{"compound": "trigonal Mo2NbSe2Te4", "space_group": "#156", "method": "rev-vdW-DF2", "V/N [A^3/atom]": 26}